Simulation summary

MgHgZn$_2$Te$_4$ (P3m1, No. 156), under biaxial strain of -3% in the (0001) plane, other dimensions fixed; PBEsol+D3(BJ); theoretical band gap: 0.47 eV
NaAgCl$_2$ (P$\bar{4}$m2, No. 115); GGA-PBEsol; softest optical mode frequency at q = 0 (negative if unstable): 42.84 1/cm; relative permittivity ε$_r$ (electronic contribution, averaged over directions): 2.951; zero-frequency electronic refractive index (directional average): 1.718; extraordinary minus ordinary refractive index: -0.110
Sr$_2$PtH$_4$ (I4/mmm, No. 139); HSE; softest optical mode frequency at q = 0 (negative if unstable): 81.28 1/cm
Sc4CuAgGa6 (Fmm2); AM05 (remark: doubtful: it includes the strain energy of another functional's geometry); enthalpy of formation: -0.57 eV atom⁻¹